crystal, system, theory, remark, "Mo 3d5/2 binding energy (referenced to the Fermi level, calibrated to one measured line) [eV]", EB(Mo 3d5/2) − EB(substrate Mo 3d5/2) [eV], initial-state contribution to the Mo 3d5/2 core-level shift relative to the substrate peak [eV], final-state contribution to the Mo 3d5/2 core-level shift relative to the substrate peak [eV]
bare Mo(110) surface, "surface Mo atom (bonded to 10 Mo, and to C of the adsorbate; 0.1 Å above the adsorbate-free surface's top heavy atom; one of 2 alike) beside intact adsorbed C2H4, adsorbed at a surface density of 0.89 × 10¹⁴ per cm²", r²SCAN ΔSCF on r²SCAN+rVV10 geometries, "at best metastable, as a reacted form is lower", 227.78, -0.11, 0.01, -0.12